Calculated properties

As5 Ga6 P1 (Cm) / r²SCAN / energy of formation -0.46 eV per atom
Ag2 Ge1 S3 (Cmc2₁) / MACE-MPA-0+D3(BJ) (machine-learned potential) / energy of formation -0.27 eV per atom [lab value: formation enthalpy = -198 kJ/mol (298 K, EMF)]
ordered TiSi₀.₇₅Ge₀.₂₅ (P2/m) / DFT-LDA (remark: doubtful: it includes the strain energy of another functional's geometry) / energy of formation -0.58 eV per atom
Cr7 Mo6 (R3̄m) / GGA-PBE / energy of formation 0.10 eV per atom
ordered ZnS₀.₂₅Se₀.₇₅ (R3m) / optB88-vdW / energy of formation -0.79 eV per atom
C4 Hf5 V1 (P3̄m1) / PET-OMat-S (machine-learned potential) / energy of formation -0.64 eV per atom
Al1 B1 N2 (P3m1) / SevenNet-0 (machine-learned potential) / energy of formation -0.98 eV per atom
AuAgSn2In2 (P-6m2) / GGA-PBE / energy of formation 0.01 eV per atom
Al1 Ga2 N4 Sc1 (Pm) / PET-OMAD-S (machine-learned potential) / energy of formation -1.07 eV per atom
Pd1 Pt1 Si1 (P3m1) / vdW-DF2 (remark: doubtful: it includes the strain energy of another functional's geometry) / energy of formation -0.35 eV per atom
Co1 Fe2 Si1 (P4/mmm) / GGA-PBE / energy of formation -0.27 eV per atom
C2 Nb1 Si1 (P3m1) / r²SCAN / energy of formation -0.08 eV per atom